diamond cubic Si, W$_\text{i}$, spin-polarized, total moment 1 μB at charge state +1 and 0 μB at charge state 0 / DFT (r2SCAN) (remark: such values missed their lab check) / lattice relaxation energy in charge state +1, starting from the relaxed structure of charge state 0 0.07 eV / S$_{HR}$ in charge state +1, from the geometry of charge state 0 2.8 / effective phonon energy at charge +1, +1/0 configuration coordinate 24 meV / lattice relaxation energy in charge state 0, starting from the relaxed structure of charge state +1 0.07 eV / S$_{HR}$ in charge state 0, from the geometry of charge state +1 2.8 / effective phonon energy at charge 0, +1/0 configuration coordinate 26 meV
beta-Si$_{3}$N$_{4}$ (P6$_{3}$/m, hexagonal), H$_\text{i}$–C$_\text{Si}$ center, N↑ − N↓ equivalent to 1 μB at q = -2 and 0 μB at q = -3, higher-lying local minimum at q = -2 / hybrid DFT (HSE06) (remark: one charge is never the lowest (negative U); such values missed their lab check) / lattice relaxation energy in charge state -2, starting from the relaxed structure of charge state -3 1.99 eV / S$_{HR}$ in charge state -2, from the geometry of charge state -3 51 / effective phonon energy at charge -2, -2/-3 configuration coordinate 36 meV / lattice relaxation energy in charge state -3, starting from the relaxed structure of charge state -2 2.50 eV / S$_{HR}$ in charge state -3, from the geometry of charge state -2 39 / effective phonon energy at charge -3, -2/-3 configuration coordinate 62 meV
4H-SiC, Ni$_\text{Si}$, hexagonal Si site, spin moment 1 μB in charge state +1 and 2 μB in charge state 0 / hybrid DFT (HSE06) (remark: such values missed their lab check) / lattice relaxation energy in charge state +1, starting from the relaxed structure of charge state 0 0.27 eV / S$_{HR}$ in charge state +1, from the geometry of charge state 0 4.2 / effective phonon energy at charge +1, +1/0 configuration coordinate 52 meV / lattice relaxation energy in charge state 0, starting from the relaxed structure of charge state +1 0.29 eV / S$_{HR}$ in charge state 0, from the geometry of charge state +1 4.4 / effective phonon energy at charge 0, +1/0 configuration coordinate 56 meV
CuAu-I ordered GaInAs$_{2}$ (P$\bar{4}$m2, tetragonal), V$_\text{Ga}$, spin-polarized, total moment 0 μB at charge state -1 and 1 μB at charge state -2 / HISS (remark: the spin is unsure; may be a broken-symmetry spin state; such values missed their lab check) / lattice relaxation energy in charge state -2, starting from the relaxed structure of charge state -1 0.42 eV
monoclinic HfO2 (P21/c), interstitial Ag, net spin 1 μB at charge 0 and 0 μB at charge -1 / DD-r2SCAN (remark: one charge is never the lowest (negative U); such values missed their lab check) / lattice relaxation energy in charge state 0, starting from the relaxed structure of charge state -1 1.50 eV / lattice relaxation energy in charge state -1, starting from the relaxed structure of charge state 0 1.09 eV
InGaZnO4 (P2/m), Si on Ga's site next to a vacancy of O, with its cations ordered, on the O site with 2 Ga + 2 Zn neighbours at a mean 1.99 Å, net spin 1 μB at charge +2 and 0 μB at charge +1, in a metastable form at charge +2 / DFT (r2SCAN) (remark: one charge is never the lowest (negative U); the pair isn't bound at some charges; such values missed their lab check) / lattice relaxation energy in charge state +2, starting from the relaxed structure of charge state +1 1.11 eV / S$_{HR}$ in charge state +2, from the geometry of charge state +1 56 / effective phonon energy at charge +2, +2/+1 configuration coordinate 16 meV / lattice relaxation energy in charge state +1, starting from the relaxed structure of charge state +2 1.06 eV / S$_{HR}$ in charge state +1, from the geometry of charge state +2 44 / effective phonon energy at charge +1, +2/+1 configuration coordinate 20 meV
α-quartz SiO$_{2}$, Te$_\text{O}$, N↑ − N↓ equivalent to 2 μB at q = +2 and 1 μB at q = +1, higher-lying local minimum at q = +2 / HISS (remark: such values missed their lab check) / lattice relaxation energy in charge state +2, starting from the relaxed structure of charge state +1 2.51 eV / lattice relaxation energy in charge state +1, starting from the relaxed structure of charge state +2 1.66 eV
zircon-type HfSiO$_{4}$, H$_\text{i}$, spin-polarized, total moment 0 μB at charge state +1 and 1 μB at charge state 0 / hybrid DFT (HSE06) (remark: one charge is never the lowest (negative U); from an extrapolated curve; such values missed their lab check) / lattice relaxation energy in charge state 0, starting from the relaxed structure of charge state +1 3.41 eV
corundum (Al$_{2}$O$_{3}$), P$_\text{Al}$, spin-polarized, total moment 1 μB at charge state +1 and 0 μB at charge state 0 / DFT (r2SCAN) (remark: one charge is never the lowest (negative U); such values missed their lab check) / lattice relaxation energy in charge state +1, starting from the relaxed structure of charge state 0 1.63 eV / S$_{HR}$ in charge state +1, from the geometry of charge state 0 22 / effective phonon energy at charge +1, +1/0 configuration coordinate 68 meV / lattice relaxation energy in charge state 0, starting from the relaxed structure of charge state +1 1.81 eV / S$_{HR}$ in charge state 0, from the geometry of charge state +1 24 / effective phonon energy at charge 0, +1/0 configuration coordinate 68 meV
monoclinic Ga$_{2}$O$_{3}$, C$_\text{O}$, O site with 3 Ga ligands, mean bond length 1.91 Å, net spin moment 1 μB when the charge is +3 and 0 μB when it is +2, metastable geometry at charge +3 / DFT (r2SCAN) (remark: it has rearranged away from the named sites; one charge is never the lowest (negative U); such values missed their lab check) / lattice relaxation energy in charge state +3, starting from the relaxed structure of charge state +2 1.13 eV / S$_{HR}$ in charge state +3, from the geometry of charge state +2 32 / effective phonon energy at charge +3, +3/+2 configuration coordinate 30 meV / lattice relaxation energy in charge state +2, starting from the relaxed structure of charge state +3 1.34 eV / S$_{HR}$ in charge state +2, from the geometry of charge state +3 33 / effective phonon energy at charge +2, +3/+2 configuration coordinate 36 meV
B4 ZnO, V$_\text{O}$, spin-polarized, total moment 0 μB at charge state +2 and 1 μB at charge state +1 / DFT (r2SCAN) (remark: one charge is never the lowest (negative U); from an extrapolated curve; such values missed their lab check) / lattice relaxation energy in charge state +1, starting from the relaxed structure of charge state +2 0.87 eV / S$_{HR}$ in charge state +1, from the geometry of charge state +2 54
monoclinic ZrHfO$_{4}$ (Pc, monoclinic), Mn$_\text{Hf}$, spin-polarized, total moment 2 μB at charge state +1 and 3 μB at charge state 0 / DFT (r2SCAN) (remark: the spin is unsure; may be a broken-symmetry spin state; from an extrapolated curve; such values missed their lab check) / lattice relaxation energy in charge state +1, starting from the relaxed structure of charge state 0 0.77 eV / S$_{HR}$ in charge state +1, from the geometry of charge state 0 23
wurtzite GaN, Pd$_\text{Ga}$, spin-polarized, total moment 2 μB at charge state -1 and 1 μB at charge state -2 / DD-r2SCAN (remark: such values missed their lab check) / lattice relaxation energy in charge state -1, starting from the relaxed structure of charge state -2 0.56 eV / S$_{HR}$ in charge state -1, from the geometry of charge state -2 12 / effective phonon energy at charge -1, -1/-2 configuration coordinate 38 meV / lattice relaxation energy in charge state -2, starting from the relaxed structure of charge state -1 0.54 eV / S$_{HR}$ in charge state -2, from the geometry of charge state -1 13 / effective phonon energy at charge -2, -1/-2 configuration coordinate 36 meV
wurtzite AlN, Zr$_\text{Al}$, spin-polarized, total moment 0 μB at charge state +1 and 1 μB at charge state 0 / hybrid DFT (HSE06) (remark: such values missed their lab check) / lattice relaxation energy in charge state +1, starting from the relaxed structure of charge state 0 0.81 eV / S$_{HR}$ in charge state +1, from the geometry of charge state 0 16 / effective phonon energy at charge +1, +1/0 configuration coordinate 41 meV / lattice relaxation energy in charge state 0, starting from the relaxed structure of charge state +1 0.76 eV / S$_{HR}$ in charge state 0, from the geometry of charge state +1 16 / effective phonon energy at charge 0, +1/0 configuration coordinate 39 meV
zinc-blende SiGe, Cr$_\text{Si}$, atomically ordered alloy, net magnetization 2 μB/cell (q = 0), 3 μB/cell (q = -1) / DD-r2SCAN (remark: may be a broken-symmetry spin state; such values missed their lab check) / lattice relaxation energy in charge state 0, starting from the relaxed structure of charge state -1 0.13 eV / S$_{HR}$ in charge state 0, from the geometry of charge state -1 10 / effective phonon energy at charge 0, 0/-1 configuration coordinate 13 meV / lattice relaxation energy in charge state -1, starting from the relaxed structure of charge state 0 0.12 eV / S$_{HR}$ in charge state -1, from the geometry of charge state 0 9.7 / effective phonon energy at charge -1, 0/-1 configuration coordinate 12 meV